When tetragonal SnTiSi2O8 [#119] is calculated with DFT (PBE), the harmonic average of the effective mass of holes over crystal directions is 2.041 mₑ.